DFT results

MoO2Cl adsorbed on the Si-terminated (10-11) surface of hexagonal MoSi2 by detailed balance with unit sticking on RPBE//rev-vdW-DF2 (remark: the same calculation in rev-vdW-DF2 missed its lab check on binding energies) → log10 of the desorption rate constant in s⁻¹ (200 °C) -14.6, log10 of the desorption rate constant in s⁻¹ (300 °C) -8.8, log10 of the desorption rate constant in s⁻¹ (400 °C) -4.7
amorphous HfO2 surface bearing 6.7 OH groups per nm², reaction O-H* + InMe3 → O-InMe2* + CH4 (InMe3 = trimethylindium), A = 1.19 nm², P = 10 Pa by transition-state theory on HSE06-D3(BJ)//r2SCAN+rVV10 (remark: r2SCAN+rVV10 missed its lab check on sticking probabilities; one patch of a glass that a learned potential made) → Arrhenius activation energy of the reaction from the adsorbed state (250 °C) 0.43 eV, log10 of the rate constant of the reaction from the adsorbed state in s⁻¹ (250 °C) 8.4, log10 of the reverse rate constant in s⁻¹ (250 °C) 0.5, log10 of the reaction probability per collision (250 °C) 0.0
the product complex of the gas-phase reaction Hf(CH3O)(MeCp)2(CH3) + Si(NH2)4 → Hf(NHSi(NH2)3)(CH3O)(MeCp)(CH3) + MeCpH, singlet; second reactant: a molecular model of an amino group; surface modeled: silicon nitride; MeCpH: 1-methylcyclopentadiene by ωB97X-D3(BJ) → Hf-C distance (bond that the reaction breaks) 4.15 Å, Hf-C Mayer bond order (bond that the reaction breaks) 0.03, H-N distance (bond that the reaction breaks) 2.66 Å, H-N Mayer bond order (bond that the reaction breaks) 0.00, Hf-N distance (bond that the reaction forms) 2.11 Å, Hf-N Mayer bond order (bond that the reaction forms) 0.89
TiC (Fm-3m), dissolved Au, rich limits set by the pure elements or spontaneous vacancies, ignoring other compounds by r²SCAN (remark: not checked against measurements) → equilibrium activation energy of diffusion as an interstitial, from its most stable site (Ti-rich) 7.82 eV, equilibrium activation energy of diffusion as an interstitial, from its most stable site (C-rich) 7.02 eV
amorphous SiOₓ with x = 1.5 (modelled as Si44O66), reaction Si-Si + HF → Si-F + H-Si of one molecule with one Si-Si bond, at one 2.32 Å bond picked as typical, with the attacked Si bonded to 3 O and 1 Si, and the leaving Si to 2 O and 2 Si at angles of 97°, 109° and 130° to the bond by transition-state theory on r2SCAN+rVV10 (remark: not checked against measurements; the glass is a bond-switching model; other bonds change too; the highest of 2 saddles; leaves out any barrier to the bond's final parting; a higher saddle may lie on the way; no tunnelling or back reaction) → log10 of the prefactor in s⁻¹ (including the zero-point term, 900 °C) 14.0
a-Si3N4 slab terminated by NH2 (4.3 nm⁻²) and NH (4.3 nm⁻²), imidazole adsorbed, A = 1.16 nm², P = 10 Pa by transition-state theory on ωB97M-V//r2SCAN+rVV10 (remark: not checked against measurements; one patch of a glass that a learned potential made; the slab has a lower form) → log10 of the equilibrium fractional coverage by the intact molecule, ignoring reactions (250 °C) -4.6
oxygen vacancy in amorphous mixed Ga–Zn oxide, metal ratio Ga:Zn = 5:1, 174-atom cell, configuration 1, Fermi energy at the conduction band edge, ½O2 reference by DD-PBE0 (remark: a learned potential made the glass; not checked against measurements) → formation energy at the most stable site (charge 0) 2.87 eV
electron-induced heterolytic dissociation MoF4(NH2) → MoF4⁻ + NH2⁺ in the gas phase by B2GP-PLYP-D3(BJ)//ωB97X-D3(BJ) (remark: not checked against measurements) → thermochemical threshold energy at 0 K 11.74 eV
interstitial F in a non-crystalline In-Ga-Zn mixed oxide (In:Ga:Zn = 1:1:2 by moles of metal), fluoride site in the -1 state, F–cation distances 1.98 Å (Zn), 2.04 Å (Zn), 2.46 Å (In), EF at the CB edge, w.r.t. ½F2 by r²SCAN (remark: a learned potential made the glass; not checked against measurements; one site in one model) → formation energy (charge -1) -3.46 eV
a free-standing (001) film of 6 cation layers cut from θ (C2/m) Al2O3, indexed on a 11.8 × 2.9 × 5.6 Å cell, 2×1 cell, with 1 NH3 taken up on each face per 34 Å² cell by r2SCAN+rVV10 (remark: not checked against measurements; sensitive to the arrangement of H) → magnitude of the difference between its faces' vacuum levels 0.00 eV, change in ionisation energy from the bare film (from the bulk band edge, mean of both faces) -1.12 eV
P21/c monoclinic phase of Hf0.5Zr0.5O2 with Al dopants at 12.5% of cation sites and charge-neutralizing O vacancies at 3.12% of sites, epitaxial constraint: polar phase (111), biaxial strain +2%, orientation of lowest energy for this phase, 1 SQS, Hf14Zr14Al4O62 by GGA-PBEsol (remark: not checked against measurements) → shortest edge of the pseudocubic cell 4.891 Å, middle edge of the pseudocubic cell 5.094 Å, longest edge of the pseudocubic cell 5.310 Å
4H-SiC, interstitial Ni atom, 4H polytype, charge +1, spin 1/2, about Cs symmetry, nucleus: Si with 4 C at 1.85 to 1.89 Å, 3.79 Å from the atom with the most spin, mean of 2 alike by HSE (remark: the isotropic part lacks core polarization) → isotropic ²⁹Si hyperfine coupling a -11.7 MHz, axial ²⁹Si hyperfine coupling b (A∥ = a + 2b) -2.77 MHz